Calculated properties

According to r2SCAN+U, triclinic Sr5Pu5O18 (space group P-1) has an E_above_hull of 0.0 meV atom⁻¹ and a theoretical density of 7.66 g cm⁻³. According to DFT (r2SCAN), trigonal MgZrPd2Ga2 (space group P-3m1) (remark: metallic, and in good metals electrons carry most of the heat) has a ratio of bulk modulus to shear modulus of 2.64, a longitudinal elastic wave velocity (vl) of 4.62 km s⁻¹, a transverse wave speed cT of 2.32 km s⁻¹, an average acoustic velocity of 2.60 km s⁻¹, a θ_Debye of 302 K and a minimum lattice thermal conductivity of 0.78 W/(m K). At the r2SCAN shifted to the HSE06 gap + spin-orbit coupling level, tetragonal Pb2IBrF2 (space group P4mm) shows a computed optical absorption onset relative to Eg of 0.51 eV, a direct absorption edge (α = 10 μm⁻¹) of 3.55 eV, a direct-transition absorption coefficient α(589 nm) of 0.00 per μm and an ideal PCE at 0.5 μm absorber thickness (direct transitions only) of 4.2 %. At the r2SCAN+rVV10 level, triclinic NaGdBr4 (space group P-1) shows an effective valence band density of states (300 K) of 7.2e+19 cm⁻³, a separation of the two highest valence bands in the VBM spin channel of 0.00 eV and an energy distance to the opposite-spin VBM of 0.05 eV.